First-principles data

[r2SCAN+rVV10] a-HfAl₂O₅, reaction Hf-O + NH3 → Hf-NH2 + H-O of one molecule with one Hf-O bond, at one 2 Å bond picked as typical, with the attacked Hf bonded to 7 O, and the leaving O to 1 Al and 2 Hf at angles of 103° and 121° to the bond, with the molecule beside it, before it reacts (remark: a learned potential made the glass): distance from the attacked Hf to the leaving O = 2.00 Å, distance from the attacked Hf to the molecule's N = 2.19 Å, distance from the molecule's N to the transferred H = 1.01 Å, distance from the leaving O to the transferred H = 4.28 Å